rev-vdW-DF2//r2SCAN+rVV10 gives aniline adsorbed on pristine (100) surface of TiN (1.16 nm² cell) (remark: not checked against measurements) an energy change on adsorption of the intact molecule (negative if bound) of -1.16 eV. HSE06-D3(BJ)//r2SCAN+rVV10 predicts that (1,3-cyclohexadiene)(p-cymene)ruthenium adsorbed on amorphous SiO2 with 4.1 OH per 100 Å² of surface (1.45 nm² cell) (remark: not checked against measurements; one patch of a glass that a learned potential made; the slab has a lower form) has an energy change on adsorption of the intact molecule (negative if bound) of -1.37 eV. r2SCAN+rVV10 predicts that MoO2Cl2 adsorbed on a full inhibitor layer of bis(dimethylamino)dimethylsilane (bound by SiMe2(NMe2)2 → SiC6H17N2* + ½ H2; 2.0 per nm²) on bare (110) face of molybdenum (1.54 nm² cell) (remark: not checked against measurements; the adsorbed precursor is ionized, so this holds only at about one per cell) has an energy change on adsorption of the intact molecule (negative if bound) of -1.45 eV. r2SCAN+rVV10 predicts that bis(cyclopentadienyl)dihydridomolybdenum adsorbed on Si(100)-(2×1) with two H per dimer, one on each dimer atom (1.18 nm² cell) (remark: not checked against measurements) has an energy change on adsorption of the intact molecule (negative if bound) of -0.50 eV. optB88-vdW//r2SCAN+rVV10 predicts that H2O adsorbed on a full inhibitor layer of methanesulfonic acid (bound by MeSO3H → CH3SO3* + ½ H2; 6.1 per nm²) on bare (110) face of tungsten (1.48 nm² cell) (remark: r2SCAN+rVV10 missed its lab check on layers' densities and losses; includes a rearrangement of the surface) has an energy change on adsorption of the intact molecule (negative if bound) of -1.40 eV. rev-vdW-DF2//r2SCAN+rVV10 predicts that (cyclopentadienyl)tris(dimethylamido)hafnium adsorbed on a full inhibitor layer of pyridine (bound by pyridine → pyridine*; 2.5 per nm²), less one molecule per cell, on bare (0001) face of ruthenium (1.57 nm² cell) (remark: not checked against measurements) has an energy change on adsorption of the intact molecule (negative if bound) of -1.65 eV. optB88-vdW//r2SCAN+rVV10 predicts that ethanol adsorbed on Co native oxide surface model: wurtzite CoO(0001), 5.7 OH/nm², all bridging (1.40 nm² cell) (remark: not checked against measurements; includes a rearrangement of the surface; this method nearly closes the oxide's gap) has an energy change on adsorption of the intact molecule (negative if bound) of -1.18 eV. rev-vdW-DF2//r2SCAN+rVV10 predicts that (cyclopentadienyl)trimethoxohafnium adsorbed on hydroxylated ZrO2(-111) in the monoclinic phase, with 4.5 bridging OH/nm² (1.33 nm² cell) (remark: not checked against measurements; includes a rearrangement of the surface) has an energy change on adsorption of the intact molecule (negative if bound) of -2.98 eV. optB88-vdW//r2SCAN+rVV10 gives HfCl4 adsorbed on a full inhibitor layer of (dimethylamino)trimethylsilane (bound by SiMe3(NMe2) + H* → SiC3H9* + C2H7N; 2.7 per nm²), less one molecule per cell, on amorphous Al2O3 with 7.2 OH per 100 Å² of surface (1.11 nm² cell) (remark: not checked against measurements; one patch of a glass that a learned potential made; the slab has a lower form) an energy change on adsorption of the intact molecule (negative if bound) of -1.89 eV. optB88-vdW//r2SCAN+rVV10 predicts that tricarbonyl(trimethylenemethane)ruthenium adsorbed on a full inhibitor layer of 3-hexyne (bound by hexyne + H* → C6H11*; 2.7 per nm²), less one molecule per cell, on amorphous TiO2 with 4.1 OH per 100 Å² of surface (1.46 nm² cell) (remark: not checked against measurements; one patch of a glass that a learned potential made) has an energy change on adsorption of the intact molecule (negative if bound) of -0.90 eV. rev-vdW-DF2//r2SCAN+rVV10 predicts that HfCl4 adsorbed on a full inhibitor layer of butanethiol (bound by BuSH + OH* → C4H9S* + H2O; 4.1 per nm²) on OH-terminated a-MoO3 (4.1 OH/nm²) as a model for molybdenum native oxide (1.46 nm² cell) (remark: not checked against measurements; includes a rearrangement of the surface; one patch of a glass that a learned potential made) has an energy change on adsorption of the intact molecule (negative if bound) of -0.40 eV. optB88-vdW//r2SCAN+rVV10 predicts that MoCl5 adsorbed on 4H-SiC(0001) slab with every top-layer silicon atom terminated by one OH group (0.98 nm² cell) (remark: not checked against measurements; on the hexagonally stacked one of this polytype's two terraces) has an energy change on adsorption of the intact molecule (negative if bound) of -0.60 eV. optB88-vdW//r2SCAN+rVV10 predicts that tetrakis(dimethylamido)zirconium adsorbed on a full inhibitor layer of acetylacetone (enol) (bound by Hacac → C5H7O2* + ½ H2; 2.7 per nm²) on bare Cu(111) (1.48 nm² cell) (remark: not checked against measurements) has an energy change on adsorption of the intact molecule (negative if bound) of -0.90 eV. optB88-vdW//r2SCAN+rVV10 gives (dimethylamino)trimethylsilane adsorbed on clean NiSi(010) facet (space group No. 62 in the Pnma setting, shortest lattice vector b) (1.13 nm² cell) (remark: not checked against measurements; the slab has a lower form) an energy change on adsorption of the intact molecule (negative if bound) of -1.33 eV. ωB97M-V//r2SCAN+rVV10 predicts that HfI4 adsorbed on a full inhibitor layer of trimethoxy(propyl)silane (bound by Si(nPr)(OMe)3 + H* → SiC5H13O2* + CH4O; 2.5 per nm²) on amorphous HfO2 with 6.7 OH per 100 Å² of surface (1.19 nm² cell) (remark: not checked against measurements; one patch of a glass that a learned potential made) has an energy change on adsorption of the intact molecule (negative if bound) of -0.66 eV. optB88-vdW//r2SCAN+rVV10 gives SiH3Cl adsorbed on amorphous Si2N2O with 1.7 NH2, 3.4 OH and 3.4 NH per nm² (1.18 nm² cell) (remark: not checked against measurements; one patch of a glass that a learned potential made; the slab has a lower form) an energy change on adsorption of the intact molecule (negative if bound) of -0.50 eV.